Simulation summary

We ran r2SCAN meta-GGA on interstitial hydrogen close to the interface between pseudomorphic Al0.25Ga0.75As and GaAs(001) (5.6 Å into the Al0.25Ga0.75As from interface 1, bonded to 1 As + 1 Ga at charge +1, bonded to 1 Al at charge -1) (remark: one site in one model; one charge is only metastable; the same calculation in HSE06 missed its lab check) and found that its Fermi level position above the GaAs VBM where the stable charge state changes between +1 and 0 is 0.90 eV.
We ran TASK on a Ga dangling bond (backed by two As and one O) near the interface of Al2O3 on Ga-terminated GaAs(001) (0.5 Å into the GaAs from interface 2, the lower cation-terminated (001) face of GaAs against Al2O3) (remark: one site in one model; the same calculation in HSE06 failed its lab check on Si and SiC) and found that its Fermi level position above the GaAs VBM where the stable charge state changes between +1 and 0 is 0.64 eV and its Fermi level position above the GaAs VBM where the stable charge state changes between 0 and -1 is 1.07 eV.
We ran TASK on the •Ga≡As3 defect near the HfO2/GaAs(110) interface (0.9 Å inside GaAs from interface 1, the top GaAs (110) surface capped by HfO2) (remark: one site in one model; the same calculation in HSE06 failed its lab check on Si and SiC) and found that its Fermi level position above the GaAs VBM where the stable charge state changes between +1 and 0 is 0.87 eV and its Fermi level position above the GaAs VBM where the stable charge state changes between 0 and -1 is 1.14 eV.